r²SCAN gives IrCuGa4 (space group I422) a density of 9.621 g/cm³, a mean distance to the nearest neighbour of 2.579 Å, a lattice constant a of 6.057 Å, a lattice constant c of 5.030 Å and a mean distance from the Ga site to its 15 nearest neighbours of 2.974 Å. r²SCAN gives barium lead oxide (BaPbO3) (space group C2/m) a density of 7.351 g/cm³, a mean distance to the nearest neighbour of 2.225 Å, a lattice constant a of 11.94 Å, a lattice constant b of 4.224 Å, a lattice constant c of 7.068 Å and a β of the conventional cell of 95.84 °. As measured, BaPbO3 (perovskite, Pm-3m) has a density of 8.3 g/cm³. r²SCAN gives V2O (space group P-3m1) a density of 6.280 g/cm³, a mean distance to the nearest neighbour of 2.072 Å, a lattice constant a of 2.674 Å, a lattice constant c of 5.032 Å and a mean distance from the V site to its 3 nearest neighbours of 2.072 Å. r²SCAN gives ordered PbSi1.5Ge1.5 (space group Cm) a density of 5.803 g/cm³, a mean distance to the nearest neighbour of 2.475 Å, a lattice constant a of 13.83 Å, a lattice constant b of 4.159 Å, a lattice constant c of 7.227 Å and a β of the conventional cell of 99.39 °. r²SCAN predicts that the Ti-Nb-Sn compound Ti2NbSn (space group P4/mmm) has a density of 7.019 g/cm³, a mean distance to the nearest neighbour of 2.850 Å, a lattice constant a of 3.432 Å, a lattice constant c of 6.174 Å and a mean distance from the Sn site to its 14 nearest neighbours of 3.096 Å. r²SCAN gives ordered Mg0.75Cd0.25O (space group R-3m) a density of 5.067 g/cm³, a mean distance to the nearest neighbour of 2.141 Å, a lattice constant a of 3.049 Å, a lattice constant c of 30.45 Å and a mean distance from the Cd site to its 6 nearest neighbours of 2.328 Å. r2SCAN+D3(BJ) predicts that TiZr2S3Se3 (space group P3m1) has a density of 4.529 g/cm³, a mean distance to the nearest neighbour of 2.559 Å, a lattice constant a of 3.653 Å, a lattice constant c of 17.87 Å and a mean distance from the Ti site to its 6 nearest neighbours of 2.525 Å. PBEsol gives ordered Ga2.5In1.5N3As (space group P3m1) a density of 6.278 g/cm³, a mean distance to the nearest neighbour of 2.055 Å, a lattice constant a of 3.310 Å, a lattice constant c of 25.85 Å and a mean distance from the In site to its first shell of neighbours of 2.162 Å. r²SCAN predicts that palladium hafnium germanide (Pd2HfGe2) (space group I4/mmm) has a density of 10.63 g/cm³, a mean distance to the nearest neighbour of 2.540 Å, a lattice constant a of 3.979 Å, a lattice constant c of 10.58 Å and a mean distance from the Pd site to its 4 nearest neighbours of 2.473 Å. r²SCAN gives cadmium lead fluoride (CdPbF6) (space group R-3) a density of 7.414 g/cm³, a mean distance to the nearest neighbour of 2.136 Å, a lattice constant a of 6.837 Å, a lattice constant c of 7.197 Å and a mean distance from the Cd site to its 12 nearest neighbours of 2.613 Å. PBEsol predicts that the Ta-Rh-Cu compound Ta2RhCu (space group P4/mmm) has a density of 14.62 g/cm³, a mean distance to the nearest neighbour of 2.743 Å, a lattice constant a of 2.813 Å, a lattice constant c of 7.581 Å and a mean distance from the Cu site to its 12 nearest neighbours of 2.763 Å. r²SCAN gives the Cr-Fe-Co-Sn compound CrFeCoSn (space group F-43m) (remark: doubtful: the cells may be in different spin or electronic states, so their differences needn't come from the stated change) a density of 8.198 g/cm³, a mean distance to the nearest neighbour of 2.658 Å, a lattice constant a of 6.139 Å and a mean distance from the Sn site to its 8 nearest neighbours of 2.658 Å. r²SCAN gives Cd2HgZnSe4 (space group P3m1) a density of 6.105 g/cm³, a mean distance to the nearest neighbour of 2.582 Å, a lattice constant a of 4.251 Å, a lattice constant c of 14.02 Å and a mean distance from the Se site to its 4 nearest neighbours of 2.614 Å. r²SCAN gives ordered Mg0.5Hg0.5S (space group Pmc21) a density of 4.943 g/cm³, a mean distance to the nearest neighbour of 2.477 Å, a lattice constant a of 4.116 Å, a lattice constant b of 7.053 Å, a lattice constant c of 6.689 Å and a shortest distance from Hg to another atom of 2.569 Å. PBEsol gives zirconium gallium zinc carbide (Zr4GaZnC2) (space group P-6m2) a density of 6.555 g/cm³, a mean distance to the nearest neighbour of 2.451 Å, a lattice constant a of 3.288 Å, a lattice constant c of 14.18 Å and a mean distance from the Zn site to its 12 nearest neighbours of 3.134 Å. r²SCAN gives rhombohedral KNbO3 (space group R3m) a density of 4.594 g/cm³, a mean distance to the nearest neighbour of 2.065 Å, a lattice constant a of 5.680 Å, a lattice constant c of 6.985 Å and a mean distance from K to its 6 nearest neighbours of 2.801 Å. As measured, KNbO3 (distorted perovskite, Amm2) has a density of 4.62 g/cm³. HSE06 gives gold gallium sulfide (AuGaS2) (space group I-42d) a density of 6.451 g/cm³, a lattice constant a of 5.656 Å and a mean distance from the Au site to its 4 nearest neighbours of 2.516 Å. r²SCAN gives tungsten titanium carbide (W3TiC4) (space group Cmm2) a density of 12.86 g/cm³, a mean distance to the nearest neighbour of 2.180 Å, a lattice constant a of 5.624 Å, a lattice constant b of 5.853 Å, a lattice constant c of 5.079 Å and a mean distance from the Ti site to its 6 nearest neighbours of 2.215 Å. r²SCAN predicts that ordered PtGe0.5Si0.5 (space group Fm-3m) has a density of 13.59 g/cm³, a mean distance to the nearest neighbour of 2.691 Å, a lattice constant a of 6.214 Å and a mean distance from the Pt site to its 8 nearest neighbours of 2.691 Å. r²SCAN gives the Ca-Zn-Al compound CaZn2Al2 (space group P4/mmm) a density of 3.928 g/cm³, a mean distance to the nearest neighbour of 2.652 Å, a lattice constant a of 4.090 Å, a lattice constant c of 5.682 Å and a mean distance from the Ca site to its 16 nearest neighbours of 3.321 Å. r²SCAN gives CuGa3P2Te2 (space group P-4m2) a density of 5.196 g/cm³, a mean distance to the nearest neighbour of 2.448 Å, a lattice constant a of 4.030 Å, a lattice constant c of 11.61 Å and a mean distance from the Ga site to its 4 nearest neighbours of 2.472 Å. r²SCAN predicts that sodium thallium calcium sulfide (NaTlCaS2) (space group C2/m) has a density of 4.265 g/cm³, a mean distance to the nearest neighbour of 2.791 Å, a lattice constant a of 15.35 Å, a lattice constant b of 4.791 Å, a lattice constant c of 8.228 Å and a β of the conventional cell of 121.4 °. r²SCAN gives niobium ruthenium nitride (NbRuN2) (space group Pmc21) a density of 7.679 g/cm³, a mean distance to the nearest neighbour of 2.087 Å, a lattice constant a of 2.785 Å, a lattice constant b of 6.509 Å, a lattice constant c of 5.297 Å and a mean distance from the Ru site to its 6 nearest neighbours of 2.300 Å. r²SCAN predicts that hexagonal NbB2 has a density of 6.867 g/cm³, a mean distance to the nearest neighbour of 2.008 Å, a lattice constant a of 3.103 Å, a lattice constant c of 3.322 Å and a mean distance from Nb to its 12 nearest neighbours of 2.443 Å. Experiment gives NbB2 (P6/mmm) a density of 6.8 g/cm³ (hexagonal, 298 K) and a = 3.09, c = 3.3 Å (hexagonal).